Computed values

crystal & space group & case & method & result & lab value \\
\hline
silver copper palladium oxide (AgCuPdO2) & P-1, #2 & - & DFT-r2SCAN & density 8.04 g/cm³; energy above competing phases 42 meV/atom; cohesive energy 3.84 eV/atom; states at Fermi level 0.12 per eV per atom & - \\
FeCoGa & P-3m1 & - & DFT-r2SCAN & density 8.54 g/cm³; energy above competing phases 75 meV/atom; cohesive energy 4.21 eV/atom; states at Fermi level 0.44 per eV per atom & - \\
PtTiSF6 & C2221, #20 & - & r²SCAN+U+rVV10 & density 5.29 g/cm³; energy above competing phases 81 meV/atom; states at Fermi level 0.14 per eV per atom & - \\
yttrium hafnium nitride (YHf3N3) & R3m, #160 & - & DFT-r2SCAN & density 11.32 g/cm³; cohesive energy 7.00 eV/atom; states at Fermi level 0.527 per eV per atom & - \\
AlPO4 & R3c, #161 & - & DFT-r2SCAN & density 2.79 g/cm³; energy above competing phases 27 meV/atom; cohesive energy 5.89 eV/atom & AlPO4 (trigonal, P3121): density 2.56 g/cm³ (single crystal, 298 K) \\
cobalt titanium nitride (Co5Ti7N6) & P4/mmm, #123 & - & DFT-r2SCAN & density 6.35 g/cm³; energy above competing phases 68 meV/atom; cohesive energy 6.01 eV/atom; states at Fermi level 0.30 per eV per atom & - \\
ScSiBi4 & P2/c, #13 & - & r²SCAN+rVV10 & density 8.41 g/cm³; energy above competing phases 84 meV/atom; cohesive energy 3.42 eV/atom; states at Fermi level 0.35 per eV per atom & - \\
lithium mercury telluride (Li2HgTe2) & I-42d, #122 & - & r²SCAN+rVV10 & density 5.80 g/cm³; cohesive energy 2.49 eV/atom & - \\
Pt3RhO5 & P42/mmc & - & DFT-r2SCAN & density 12.21 g/cm³; energy above competing phases 274 meV/atom; cohesive energy 4.46 eV/atom; states at Fermi level 0.58 per eV per atom & - \\
Zr4Ru intermetallic & I4/m, #87 & - & DFT-r2SCAN & density 7.47 g/cm³; energy above competing phases 22 meV/atom; cohesive energy 6.08 eV/atom; states at Fermi level 1.11 per eV per atom & - \\
tantalum silicide (Ta37Si13) & Cmm2, #35 & NSP calculation & r²SCAN+rVV10 & density 14.24 g/cm³; cohesive energy 7.86 eV/atom; states at Fermi level 0.58 per eV per atom & - \\
La4SbO4I & P-1, #2 & - & r²SCAN+D4 & density 6.39 g/cm³; energy above competing phases -50 meV/atom & - \\
FeGeF7 & P21/c, #14 & - & r²SCAN+U+rVV10 & density 4.13 g/cm³; energy above competing phases 15 meV/atom & - \\
silver selenide (Ag4Se) & P-1, #2 & - & r²SCAN+rVV10 & density 8.47 g/cm³; energy above competing phases 85 meV/atom; cohesive energy 3.07 eV/atom; states at Fermi level 0.26 per eV per atom & - \\
AlO(NO3) & Cmcm & - & r²SCAN+rVV10 & density 3.03 g/cm³; energy above competing phases 87 meV/atom; cohesive energy 4.76 eV/atom & - \\
Cu2PSe4F & P-1, #2 & - & r²SCAN+rVV10 & density 4.86 g/cm³; energy above competing phases 22 meV/atom; cohesive energy 3.48 eV/atom; states at Fermi level 0.41 per eV per atom & - \\
Cs4BaAu6 intermetallic & R-3c, #167 & - & DFT-r2SCAN & density 6.72 g/cm³; energy above competing phases 116 meV/atom; cohesive energy 2.67 eV/atom & - \\
TbInSiO5 & P21/c, #14 & - & r²SCAN+rVV10 & density 6.64 g/cm³; energy above competing phases 18 meV/atom & - \\
calcium manganese bismuth nitride (Ca6MnBi3N2) & I4/mmm, #139 & - & r²SCAN+rVV10 & density 5.47 g/cm³; energy above competing phases 30 meV/atom; cohesive energy 3.90 eV/atom; states at Fermi level 0.18 per eV per atom & - \\
Fe(SCN)2 & C2/m, #12 & - & r²SCAN+rVV10 & density 2.49 g/cm³; energy above competing phases 365 meV/atom; cohesive energy 5.05 eV/atom & - \\
SrNbO2 & I4/mmm & - & DFT-r2SCAN & density 5.62 g/cm³; energy above competing phases 177 meV/atom; cohesive energy 5.99 eV/atom; states at Fermi level 0.30 per eV per atom & - \\
K4Cu2(O2)(OH)6·10H2O & P-1 & - & r²SCAN+rVV10 & density 1.99 g/cm³; cohesive energy 3.59 eV/atom & - \\
Fr4Sr3CaBi4 intermetallic & P4/nmm, #129 & - & r²SCAN+rVV10 & density 5.76 g/cm³; energy above competing phases 3 meV/atom & - \\
Fe5Te2I8 & Cm, #8 & - & r²SCAN+U+rVV10 & density 5.17 g/cm³; energy above competing phases 112 meV/atom & - \\
Au2IrO3 & P6/mmm & - & DFT-r2SCAN & density 11.73 g/cm³; energy above competing phases 324 meV/atom; cohesive energy 3.94 eV/atom; states at Fermi level 0.32 per eV per atom & - \\
strontium chromium oxide (SrCrO3) & C2221, #20 & - & r²SCAN+U & density 5.28 g/cm³ & - \\
scandium molybdenum nitride (ScMo2N3) & P63/mmc, #194 & - & DFT-r2SCAN & density 7.49 g/cm³; energy above competing phases 204 meV/atom; cohesive energy 5.83 eV/atom; states at Fermi level 0.34 per eV per atom & - \\
Ir2MnGa & P4/mmm & - & DFT-PBEsol & density 15.81 g/cm³; energy above competing phases 46 meV/atom; states at Fermi level 0.65 per eV per atom & - \\
CoNb8Si2Te8 & C2, #5 & - & r²SCAN+rVV10 & density 6.61 g/cm³; energy above competing phases 45 meV/atom; cohesive energy 5.30 eV/atom; states at Fermi level 0.16 per eV per atom & - \\
bismuth copper selenide (BiCuSe2) & Pnma, #62 & - & r²SCAN+rVV10 & density 7.28 g/cm³; cohesive energy 3.33 eV/atom & - \\
Ni5SbS2 & I4/mmm, #139 & - & DFT-r2SCAN & density 6.71 g/cm³; energy above competing phases 40 meV/atom; cohesive energy 4.26 eV/atom; states at Fermi level 0.62 per eV per atom & - \\
bismuth oxide (Bi2O3) & P62, #171 & - & DFT-r2SCAN & density 6.97 g/cm³; energy above competing phases 174 meV/atom; cohesive energy 3.73 eV/atom & Bi2O3 (P21/c): cohesive energy 1735.6 kJ/mol, or 3.5977 eV per atom (298.15 K, enthalpy of atomisation at 298 K); Bi2O3 (monoclinic, P21/c): density 9200 kg/m³ \\